First-principles data

| formula | space group | system | method | remark | result |
|---|---|---|---|---|---|
| neutral Sb atom interacting with a neutral Cs atom in vacuum | - | ΔE = E_pair − ΣE_atom, lowest electronic state identified | scalar-relativistic CCSD(T) | not checked against measurements | V(r = 0.45 Å) 5061.9 eV; V(r = 0.5 Å) 3739.0 eV; V(r = 0.6 Å) 2090.8 eV; V(r = 0.7 Å) 1252.1 eV; V(r = 0.8 Å) 801.1 eV; V(r = 0.9 Å) 514.1 eV |
| amorphous InGaZnO4 of low density (5.24 g/cm³) | - | In atom (neighbours O at 2.01, 2.04, 2.11 and 2.12 Å; nearest metal Ga at 3.05 Å; 2.68 Å from the defect) at an O vacancy (charge +1; the missing O was bonded to 1 In, 2 Ga and 1 Zn; nearest metals Ga at 1.8 Å, Ga at 1.9 Å, In at 2.7 Å, Zn at 2.9 Å and Zn at 3.7 Å) | HSE06 on r²SCAN geometries | not checked against measurements; a learned potential made the glass; this method's Ga and In couplings were 30 to 70% too small in two measured radicals; the isotropic part lacks core polarization; this form is never the stable one in HSE06 | ¹¹⁵In Fermi contact hyperfine coupling -64.8 MHz; weakest principal hyperfine coupling to the indium-115 nucleus -60.6 MHz; ¹¹⁵In hyperfine coupling tensor principal component (intermediate in magnitude) -66.0 MHz; largest-magnitude principal value of the ¹¹⁵In hyperfine tensor -67.8 MHz |
| β-Si3N4(0001) with 6.0 OH and 6.0 NH per nm² | - | reaction O-H* + HfI4 → O-HfI3* + HI, 1.50 nm² cell | optB88-vdW//r²SCAN+rVV10 | r2SCAN+rVV10 missed its lab check on barriers; a lower path may exist; includes a surface proton's move; the slab has a lower form | activation energy from the adsorbed state 1.57 eV |
| sixth transition state in the aqueous oxidation of the Si-Sn bond of SiF3-SnH3 (a cluster model of SiGeSn) by HO2⁻ | - | 3 further explicit waters, etchant at 1 mol/L, multistep oxidation; at this point: Si-Sn forms | B3LYP-D4/C-PCM | - | Si–Sn_LG distance (LG: leaving group) 3.108 Å; absolute value of the imaginary frequency 71 1/cm |
| gaseous SnMe3(CH2tBu) | - | name: trimethyl(neopentyl)tin | binary-encounter-Bethe (BEB) theory on Hartree-Fock orbitals with an ωB97M-V threshold | not checked against measurements | σ_max (total electron-impact ionization) 26.0 Å²; electron energy at the ionization cross section maximum 72 eV |
| clean AlAs(110) | - | band of the antisymmetric C-H stretch of CH3 bonded to C (6 modes per cell) at the reacting site after the step AsH2C(CH3)3(g) → AsHC(CH3)3* + H* (at two bonded surface atoms (bare Al and bare As)), in-plane cell area of 1.4 nm² | r²SCAN+rVV10 | not checked against measurements; the product may have lower forms | infrared band strength per cell for out-of-plane polarisation 52 km/mol |
| gaseous Hacac | - | name: acetylacetone (enol) | r²SCAN-D4//ωB97X-D3(BJ) | this method's mean absolute error is over its lab check's limit | vertical ionization energy 8.94 eV |
| fluorinated (110)-oriented rutile SnO₂ with a surface fluorine concentration of 9.3 atoms nm⁻² | - | reaction Sn* + 4 F* + SiCl4(g) → Sn vacancy + SnF3Cl(g) + SiFCl3(g) at a top Sn atom (originally bonded to 5 O and 1 F), surface area of 1.29 nm² per cell | ωB97M-V//r²SCAN+rVV10 | r2SCAN+rVV10 missed its lab check on which materials etch; sensitive to the slab's thickness | net reaction energy per atom removed 5.02 eV |
| reaction Hacac* → acac* + H* on Si-terminated CoSi2(111) | - | Hacac: acetylacetone (enol), acac: acetylacetonate | harmonic transition-state theory on r²SCAN+rVV10//rev-vdW-DF2 | the same calculation in rev-vdW-DF2 missed its lab check on barriers | decadic logarithm of the forward rate coefficient in s⁻¹ at 200 °C 8.8; decadic logarithm of the forward rate coefficient in s⁻¹ at 300 °C 9.9; decadic logarithm of the forward rate coefficient in s⁻¹ at 400 °C 10.6; 300 °C reverse rate constant per site at unit coverages, log10(k/s⁻¹) 2.6; log10 of the fraction of gas-phase collisions with the surface that lead to reaction at 300 °C -0.1 |
| gas-phase dissociative ionization e⁻ + MoO(OEt) → Mo(OEt) + O⁺ + 2 e⁻ | - | - | r²SCAN-D4//ωB97X-D3(BJ) | not checked against measurements | 0 K thermochemical limit for the reaction 20.48 eV |
| (3-aminopropyl)triethoxysilane adsorbed on W(110), with half a layer of O in threefold hollows (2×1) | - | coverage 0.59 × 10¹⁴ cm⁻², molecular state | r²SCAN+rVV10 | - | substrate deformation energy E_def,sub 0.30 eV; adsorbate preparation energy 0.20 eV; interaction term of the adsorption energy, with adsorbate and surface in their deformed geometries -2.74 eV; nonlocal dispersion contribution to the adsorption energy -0.87 eV |
| gaseous ZrCl3(OH2) | - | name: aquatrichlorozirconium | ωB97M-V//ωB97X-D3(BJ) | not checked against measurements | AIE 6.46 eV |
| single Co adatom on a pseudomorphic Cu bilayer on Co(0001) | - | - | r²SCAN+rVV10 | this method missed its lab check on metal adatoms; the added element's arrangement is assumed | E_ads (vs. isolated atom, negative = bound) -3.088 eV |
| AlN(101̄0) passivated with one NH₂ group on every outermost Al and one H atom on every outermost N | - | band of the Si-N stretch of NH bonded to Al and Si (mixed with the skeletal bend at Si bonded to three C and N; bend of NH bonded to three Al; one mode per cell) at the reacting site after the step N-H* + SiMe3(NMe2) → N-SiMe3* + HNMe2, in-plane cell area of 0.9 nm² | rev-vdW-DF2 | not checked against measurements; the product may have lower forms | infrared band strength per cell for out-of-plane polarisation 61 km/mol |
| a-InGaZnO (In:Ga:Zn = 3:1:2) | - | O atom (neighbours Zn at 1.90 Å (which has 4 O), In at 2.03 Å (6 O), In at 2.05 Å (6 O)), defect-free cell from quench 4, reconstructed into a lower-energy geometry, 1 eV spectral smearing, energy scale anchored to the experimental peak of ZnO | r²SCAN with a full core hole | not checked against measurements; a learned potential made the glass | O K-edge absorption cross section at the 1st of 2 peaks 0.98 Mb; maximum cross-section σ_max of O K-edge absorption peak 2 of 2 0.88 Mb |
| a-InGaZnO (In:Ga:Zn = 5:1:6) | - | O atom (of a hydroxyl; neighbours Zn at 2.05 Å (which has 4 O), Zn at 2.06 Å (5 O), In at 2.18 Å (6 O); H at 0.999 Å; 1.0 Å from the defect) at interstitial H (charge -1; as a hydroxyl; nearest metals Zn at 2.4 Å, Zn at 2.5 Å, Zn at 2.5 Å, Ga at 2.7 Å and In at 2.8 Å) | r²SCAN ΔSCF | a learned potential made the glass; it may ionize in a larger cell; metals trap two of the electrons, and in HSE06 such forms are almost never as stable as charge +1; includes a lasting rearrangement of the glass; without the cell's charged background, about 0.2 eV higher per unit of positive charge | O 1s core-level binding energy shift relative to the O average in the defect-free film 0.62 eV |
| decomposition of chemisorbed or physisorbed CHNH to surface-bound HCN and H on N/Ti-terminated TiN(100) | - | - | r²SCAN+rVV10//rev-vdW-DF2 | not checked against measurements | surface reaction energy ΔE, each adsorbate in its own cell 0.84 eV |
| h-BN | P63/mmc | vacancy of N next to interstitial H, at the measured lattice, charge +1, spin 1/2, about Cs symmetry, nucleus: B with 2 N at 1.39 to 1.40 Å, with the most spin, mean of 2 alike | r²SCAN on HSE06 geometries | this charge is never the stable one | ¹¹B nuclear quadrupole coupling eQV_zz/h -4.16 MHz; local spin population from Voronoi analysis 0.307 electrons |
| initially clean NiSi(010) (Pnma setting, b the shortest axis) after adsorption of 14.2 H/nm² | - | reaction 1/2 H2(g) → H(surface), surface area of 1.13 nm² per cell | r²SCAN+rVV10 | not checked against measurements; a rebuilt layer, which a real surface needn't reach; the starting surface has a lower form | mean ΔE_rxn from zero up to this coverage -0.37 eV; mean energy of reaction for raising the coverage from 10.6 per nm² to this value -0.11 eV |
| neutral N atom interacting with a neutral Fe atom in vacuum | - | lowest electronic state found, unrestricted calculation | scalar-relativistic r²SCAN | - | difference between the numbers of majority- and minority-spin electrons at 0.4 Å 3; difference between the numbers of majority- and minority-spin electrons at 0.45 Å 3; difference between the numbers of majority- and minority-spin electrons at 0.5 Å 3; difference between the numbers of majority- and minority-spin electrons at 0.6 Å 1; difference between the numbers of majority- and minority-spin electrons at 0.7 Å 1; difference between the numbers of majority- and minority-spin electrons at 0.8 Å 1 |
| Mo(CO)₆* dissociation into Mo(CO)₅* and CO* on H-precovered Mo(110) (11.4 H/nm²) | - | in-plane cell area 1.75 nm² | r²SCAN+rVV10//rev-vdW-DF2 | the same calculation in rev-vdW-DF2 missed its lab check on clean surfaces' barriers; the top lies below the separated reactants or products | energy barrier for the surface reaction from the adsorbed initial state -0.02 eV; transition-state energy referenced to the vapour-phase reactant -4.33 eV; transition-state energy relative to that on the clean surface, both referenced to the gas phase 0.82 eV |
| near-interfacial V_O in an amorphous Al₂O₃/InGaZn₄O₇ bilayer, both layers amorphous | - | 1.3 Å into the amorphous Al2O3 from interface 2, total charge +2, reaction: H in the O vacancy + H on a nearby anion → the vacancy + H2 | r²SCAN + transition-state theory with a kT/h prefactor | one path at one site in one model; may include a change elsewhere in the stack; not checked against measurements | log10(k_reverse [s⁻¹]) at 125 °C, incl. ZPE 0.0; log10(k_reverse [s⁻¹]) at 400 °C, incl. ZPE 5.5 |
| adsorbed Al(C5H7O2)(CH₃) on the mixed Al–Ni-terminated (110) facet of NiAl | - | acac: acetylacetonate | rev-vdW-DF2 | - | Bader charge on the adsorbate (net) 0.50 e; work-function difference between the surface with and without the adsorbate, one adsorbate per 0.94 nm² -0.84 eV; largest harmonic frequency of the adsorbed species 3114 1/cm |
| the gas-phase dissociative electron attachment e⁻ + AlH2(OiPr) → AlH2⁻ + OiPr | - | - | ωB97M-V//ωB97X-D3(BJ) | not checked against measurements | 0 K thermochemical limit for the reaction 3.93 eV |
| adsorbate-free Cu (111) facet | - | Cl atom (bonded to Si, and to Cu of the surface) of intact adsorbed SiMe3Cl, at a coverage of 1.14/nm² | r²SCAN ΔSCF on r²SCAN+rVV10 geometries | not checked against measurements | initial-state part of the Cl 2p3/2 shift (relative to Cl bonded to Si in gaseous SiMe3Cl, after adding the adsorbate-free surface's work function) 1.47 eV |
| m-HfO₂ | - | N interstitial defect paired with a N interstitial defect (Nᵢ–Nᵢ), charge +1, spin 1/2, about C1 symmetry, nucleus: O with 3 Hf at 2.04 to 2.12 Å, 2.53 Å from the atom with the most spin | r²SCAN on HSE06 geometries | this charge is never the stable one; in a test radical the isotropic part was over 25% off the all-electron value | ¹⁷O Fermi contact term -11.2 MHz; anisotropic part b of the ¹⁷O hyperfine interaction (A∥ = a_iso + 2b) -4.70 MHz |
| bare TiN(100) versus amorphous Al₂O₃ with 7.2 OH per nm² | - | initial uptake of bis(tert-butylimido)bis(dimethylamido)molybdenum with no inhibitor, precursor supplied at 10 Pa | transition-state theory on rev-vdW-DF2//r²SCAN+rVV10 (no better than guessing on published processes) | this method missed its lab check on sticking probabilities; first steps on ideal surfaces, not a film's selectivity; one patch of a glass that a learned potential made; the limits are for a further step that takes 1 s or no time; the slab has a lower form; this approach missed its lab check on selectivity; uptake on TiN(100) may be too high | lower limit of lg(r_TiN(100)/r_Al₂O₃) at 250 °C 0.3; lower limit of lg(r_TiN(100)/r_Al₂O₃) at 350 °C 1.8; upper limit of log10 of the uptake rate on TiN(100) over that on Al₂O₃ at 250 °C 1.6; upper limit of log10 of the uptake rate on TiN(100) over that on Al₂O₃ at 350 °C 2.8 |
| rutile TiO2 with 2 N for O and 1 O vacancy in 8 formula units | - | lowest arrangement found, stress-free, space group Imm2, the ideal rutile cell's axes a ≤ b | PBEsol on r²SCAN+rVV10 geometries | not checked against measurements | average BEC of Ti along a 5.44 e; bb component of the Born effective charge tensor averaged over Ti sites 5.44 e; mean Born effective charge Z*cc of Ti 6.76 e; average BEC of O along a -2.88 e; bb component of the Born effective charge tensor averaged over O sites -2.88 e; mean Born effective charge Z*cc of O -3.46 e |
| clean p(2×2)-reconstructed Ge(100) surface with asymmetric (buckled) dimers after uptake of 3.1 H atoms/nm² | - | surface area of 1.28 nm² per cell | HSE06//r²SCAN+rVV10 | r2SCAN+rVV10 missed its lab check on level shifts | vacuum-referenced valence-band maximum (VBM) of the slab -5.10 eV; CBM of the slab vs. vacuum -4.18 eV |
| zircon-type HfSiO₄ | - | H interstitial defect (Hᵢ), spin-polarized, total moment 1 μB at charge state 0 and 0 μB at charge state -1 | HISS + one-dimensional multiphonon theory with HSE06 coupling | one charge is never the lowest (negative U); one vibration describes it poorly; such values missed their lab check badly, and real capture can be far faster | σn(T = 300 K) for direct multiphonon capture of an electron at a defect of charge 0 5.4e-16 cm² |
| wurtzite AlN with Zn on 12.5% of the cation sites and compensating vacancies on 4.17% of the N sites | - | stress-free, one quasi-random Al42Zn6N46 cell, single domain | HSE | not checked against measurements | C11 346 GPa; C12 127 GPa; C13 102 GPa; C33 331 GPa; C44 102 GPa |
| a-InGaZnO (In:Ga:Zn = 1:3:2) | - | Zn atom (bonded to 4 O; 3.82 Å from the defect) at an O vacancy holding two H (charge 0; as two H on metals; the missing O was bonded to 2 In and 1 Ga; nearest metals In at 1.8 Å, Ga at 1.8 Å, In at 2.3 Å, Ga at 3.1 Å and Ga at 3.2 Å) | LAK on r²SCAN geometries | such values missed their lab check; a learned potential made the glass | zinc-67 quadrupolar coupling C_Q 22.3 MHz |